Simulation summary

C DB backed by three Si atoms near the 4H-SiC(0001)/Al<sub>2</sub>O<sub>3</sub> interface, 0.9 Å into the 4H-SiC from interface 2, the C face, (000-1), of 4H-SiC against Al2O3, total charge +1, reaction: among the atoms of C-H + H in a bond of the channel, a step that breaks C-Si, C-H and Al-H and forms C-H and C-Al / r2SCAN + harmonic transition-state theory (remark: one path at one site in one model; a more direct path may be much lower; the products have a lower arrangement; only H's modes are counted; no tunnelling; the same calculation in HSE06 missed its lab check) / kinetic isotope effect on the reverse rate, hydrogen over deuterium (at 125 °C) 3.2 / kinetic isotope effect on the reverse rate, hydrogen over deuterium (at 400 °C) 2.1
AlN(10-10), with one NH2 on each top Al and one H on each top N, after replacing 1.1 NH2 per nm² by Cl, reaction NH2(surface) + 1/2 Cl2(g) → Cl(surface) + 1/2 N2(g) + H2(g), 0.93 nm² cell / RPBE//r2SCAN+rVV10 (remark: not checked against measurements) / mean reaction energy (from zero up to this coverage) -1.09 eV
clean Co(0001) surface, tetrakis(dimethylamido)titanium adsorbed, 0.84 nm² cell / transition-state theory on rev-vdW-DF2//r2SCAN+rVV10 (remark: this method missed its lab check on desorption; crowded by its periodic images) / Arrhenius activation energy of molecular desorption (250 °C) 1.71 eV / log10 of the rate constant of molecular desorption in s⁻¹ (150 °C) 2.1 / log10 of the rate constant of molecular desorption in s⁻¹ (250 °C) 6.0 / log10 of the rate constant of molecular desorption in s⁻¹ (350 °C) 8.6 / log10 of the rate constant of molecular desorption in s⁻¹ (450 °C) 10.5
an isolated pair of neutral Ga and Rb atoms, lowest electronic state found, relative to the separate atoms / scalar-relativistic LDA (remark: not checked against measurements) / interaction energy (2 Å apart) 3.004 eV / interaction energy (2.2 Å apart) 1.240 eV / interaction energy (2.4 Å apart) 0.318 eV / interaction energy (2.6 Å apart) -0.129 eV / interaction energy (2.8 Å apart) -0.456 eV
alpha-Al2O3 (space group R-3c), Ga on Al's site next to a vacancy of O, charge 0 / r²SCAN (remark: such values missed their lab check) / initial-state O 1s binding-energy shift from the perfect crystal (mean over 2 atoms 2.4 Å from the defect's centre, the lower in value of 2 sorts there) -0.23 eV / initial-state O 1s binding-energy shift from the perfect crystal (mean over 2 atoms 2.4 Å from the defect's centre, the higher in value of 2 sorts there) 0.03 eV / initial-state O 1s binding-energy shift from the perfect crystal (one atom 2.7 Å from the defect's centre) 0.31 eV / initial-state O 1s binding-energy shift from the perfect crystal (mean over 2 atoms 2.8 Å from the defect's centre) 0.18 eV / initial-state O 1s binding-energy shift from the perfect crystal (one atom 3.0 Å from the defect's centre) 0.13 eV / initial-state O 1s binding-energy shift from the perfect crystal (one atom 3.1 Å from the defect's centre, the lower in value of 2 sorts there) 0.32 eV
gas-phase reaction Nb((CH3)3CN)(N(CH3)2)3 → NbH((CH3)3CN)(N(CH3)2)2 + CH3NCH2 / transition-state theory on r2SCAN-D4//PBE0-D3(BJ) with Lindemann falloff (remark: the same calculation in ωB97M-V missed its lab check on main-group rates; the saddle lies below the separated products) / log10 of the rate constant in s⁻¹ (300 °C, in 100 Pa of N2) -3.5
amorphous InGaZnO<sub>4</sub> (a-InGaZnO<sub>4</sub>), O atom (of a hydroxyl; neighbours Zn at 2.02 Å (which has 5 O), Zn at 2.08 Å (4 O), In at 2.39 Å (6 O); H at 0.979 Å; 0.98 Å from the defect) at interstitial H (charge +1; as a hydroxyl; nearest metals Zn at 2.4 Å, Zn at 2.5 Å, Zn at 2.5 Å, In at 2.7 Å and Ga at 2.9 Å) / r²SCAN (remark: such values missed their lab check; a learned potential made the glass) / quadrupole coupling C_Q of ¹⁷O -5.17 MHz / field-gradient asymmetry η 0.17
amorphous In-Ga oxide (In:Ga = 1:5), O vacancy (charge +1; the missing O was bonded to 4 Ga; nearest metals Ga at 1.9 Å, Ga at 2.1 Å, Ga at 2.4 Å, Ga at 2.4 Å and Ga at 3.2 Å) / r²SCAN (remark: not checked against measurements; a learned potential made the glass; this form is never the stable one in HSE06) / standard deviation of the whole ESR pattern from In, Ga and H hyperfine splittings 104.1 mT / standard deviation of the whole ESR pattern from In, Ga and H hyperfine splittings (without the nucleus that adds most) 29.0 mT / participation ratio of the spin (as a share of a cell of about 180 atoms) 0.028
third intermediate in the aqueous cleavage of the Si-O bond of SiF3-OSiH3 (a cluster model of SiO2) by acid hydrolysis with H3O⁺, 3 further explicit waters, etchant at 1 mol/L, associative path; at this point: adduct / ωB97M-V/SMD//B3LYP-D4 / Si-O Wiberg bond order (bond to the leaving group) 0.44 / intrinsic atomic orbital charge on the central Si 2.04 e / intrinsic atomic orbital charge on the leaving O -0.87 e
the aqueous equilibrium [MoO2(O2)(OH)]⁻ ⇌ [MoO3(O2)]²⁻ + H⁺, ligand, in any protonation state: peroxide / PBE0-D3(BJ)/SMD//B3LYP-D4 with no outer waters and a literature proton hydration energy (remark: the same calculation in ωB97M-V/SMD missed its lab check; the method's mean absolute error on like measurements is 4.1 log units) / pKa at 25 °C 13.2
one Ta atom on a defect-free, freestanding hexagonal SiO<sub>2</sub> bilayer / HSE06+rVV10 on r2SCAN+rVV10 geometries (remark: not checked against measurements; a lower path may be missing; assumes that the spin changes freely) / barrier to pass through the sheet from its deepest site 2.42 eV
decomposition of N<sub>2</sub>H<sub>4</sub>* into NH<sub>2</sub>NH* and H* over Ir(111) with MeCp preadsorbed at 1.9 × 10¹⁴ cm⁻², 1.61 nm² cell / optB88-vdW//rev-vdW-DF2 (remark: the same calculation in rev-vdW-DF2 missed its lab check on clean surfaces' barriers; any barrier to entering the layer is left out) / energy of the transition state relative to the gas-phase reactant -0.46 eV
α-cristobalite SiO2(101) with 4.9 single silanols per nm², Ru atom (in a molecule with no bond to the surface; bonded to 10 C) of intact adsorbed RuCp2, coverage 0.61 per nm² / PBEsol ΔSCF on r2SCAN+rVV10 geometries (remark: not checked against measurements; less sure for a transition metal in a compound) / core-level Ru 3d5/2 binding-energy shift (relative to Ru bonded to 10 C in gaseous RuCp2) 0.15 eV
the aqueous conversion of [Ti(C4H4O6)(OH)2(H2O)2] (distorted octahedral, singlet, ligand bound by 1 alcohol O and 1 carboxyl O, protonated at alcohol O and carboxyl O) to [Ti(C4H4O6)(OH)2(H2O)] (octahedral, singlet, ligand bound by 1 alcohol OH and 2 carboxyl O, protonated at alcohol O and coordinated alcohol O), balanced by liquid water; ligand, in any protonation state: L-tartrate / LC-ωPBE-D3(BJ)/SMD//B3LYP-D4 with no outer waters (remark: not checked against measurements) / standard Gibbs energy change at 25 °C 5.0 kJ/mol
W on Ta's site in amorphous Ni50Ta50, mean over sites / PBEsol on r2SCAN geometries (remark: not checked against measurements; a learned potential made the glass; only 2 sites gave a value) / substitution energy (against bulk W and bulk Ta) 0.26 eV
gas-phase reaction Ge(CH2SiMe3)Cl3 → GeCl3 + CH2SiMe3 / a collision-limit estimate on ωB97M(2)//PBE0-D3(BJ) (remark: not checked against measurements) / log10 of an upper bound on the high-pressure rate constant in s⁻¹ (200 °C) -17.6 / log10 of an upper bound on the high-pressure rate constant in s⁻¹ (300 °C) -10.9 / log10 of an upper bound on the high-pressure rate constant in s⁻¹ (400 °C) -6.2
the gas-phase dissociative electron attachment e⁻ + C2H2 → C2H + H⁻, parent molecule: acetylene / PBE0-D3(BJ)//ωB97X-D3(BJ) (remark: not checked against measurements) / thermochemical threshold energy at 0 K 5.05 eV
a 5-layer stack of WS2 in AbA BcB CaC AcA BaB stacking, sites lettered from the bottom, anions in capitals / r2SCAN+rVV10 (remark: not checked against measurements) / mean electrostatic potential at layer 2's atoms minus layer 1's (from the bottom) -46.7 mV / electron transfer upward from layer 1 to layer 2 1.65 ×10¹² cm⁻² / mean electrostatic potential at layer 3's atoms minus layer 2's (from the bottom) -55.2 mV / electron transfer upward from layer 2 to layer 3 1.70 ×10¹² cm⁻² / mean electrostatic potential at layer 4's atoms minus layer 3's (from the bottom) -0.3 mV / electron transfer upward from layer 3 to layer 4 0.00 ×10¹² cm⁻²
mixed OH- and H-terminated Ge(100)-(2×1), one of each on every dimer, OH all on one side of the dimer row, reaction O-H* + SiMe3(NMe2) → O-SiMe3* + HNMe2 (first ligand exchange), 1.28 nm² cell / RPBE//r2SCAN+rVV10 (remark: r2SCAN+rVV10 missed its lab check on barriers) / activation barrier (from the adsorbed state) 0.92 eV / transition-state energy (relative to the separated reactants) 1.05 eV / reverse barrier (from the adsorbed products) 1.29 eV / overall barrier (largest rise from any state to a later one, desorption included) 1.05 eV
one Li atom on free-standing monolayer 1H-WSe2 with a vacancy of one W and all its six Se neighbours / rev-vdW-DF2 on r2SCAN+rVV10 geometries (remark: the same calculation in r2SCAN+rVV10 missed its lab check; the empty opening is metastable) / binding energy (at its deepest site, against the free atom, positive if bound) 3.26 eV / energy relative to the free atom (at the transition state for passing through) -3.14 eV / energy relative to an adatom on the pristine sheet (at its deepest site) -2.23 eV / energy relative to an adatom on the pristine sheet (at the transition state for passing through) -2.11 eV
Si–H bond-breaking step for Si(OSiH<sub>3</sub>)<sub>2</sub>(SiH<sub>3</sub>)-H + HF in aqueous solution (Si native oxide cluster model), 3 further explicit waters, etchant at 1 mol/L, associative path / ωB97M-V/SMD//B3LYP-D4 (remark: this method missed its lab check) / Gibbs energy of the reactant complex relative to the separated reactants (25 °C) 33.5 kJ/mol / Gibbs energy of the first transition state relative to the separated reactants (Si-F forms and 2 H transfers, 25 °C) 50.0 kJ/mol / Gibbs energy of the intermediate relative to the separated reactants (adduct, 25 °C) 48.5 kJ/mol / Gibbs energy of the second transition state relative to the separated reactants (Si-H breaks and H transfer, 25 °C) 77.3 kJ/mol / Gibbs energy of the product complex relative to the separated reactants (25 °C) -75.3 kJ/mol
H<sub>3</sub>PO<sub>4</sub>-mediated Sn–O bond scission in the SnO<sub>2</sub> model cluster Sn(OH)<sub>3</sub>-OSn(OH)<sub>3</sub> in water, 3 further explicit waters, etchant at 1 mol/L, a path on which the metal first binds the new group / r2SCAN-D4/SMD//B3LYP-D4 (remark: this method missed its lab check; includes the metal's uptake of water; the metal may hold too few waters; forms with a further bridge, which can be much lower, were left out) / Gibbs energy of the reactant complex relative to the separated reactants (25 °C) -55.7 kJ/mol / Gibbs energy of the first transition state relative to the separated reactants (Sn-O forms and H transfer, 25 °C) -45.5 kJ/mol / Gibbs energy of the first intermediate relative to the separated reactants (with the bond whole and a new group other than water on the metal, 25 °C) -63.3 kJ/mol / Gibbs energy of the second intermediate relative to the separated reactants (with the bond whole and a new group other than water on the metal, 25 °C) -109.8 kJ/mol / Gibbs energy of the product complex relative to the separated reactants (25 °C) -68.2 kJ/mol
Cu substituting for one Si atom at a depth of 1.9 Å in Si-terminated PtSi(011), axes b < a < c / BEEF-vdW on rescaled rev-vdW-DF2 geometries (remark: the same calculation in rev-vdW-DF2 missed its lab check on pure metals) / substitution energy (Cu taken from solid Cu, Si returned to solid Si) 0.83 eV / segregation energy (from the like site 5.1 Å deep, negative if this site is favored) 0.38 eV
trisilylamine adsorbed on TiN(111), with a full layer of O in the places of the next N, coverage 1.08 per nm², intact / vdW-DF2 (remark: not checked against measurements; an idealized termination) / adsorption energy (negative if bound) -0.51 eV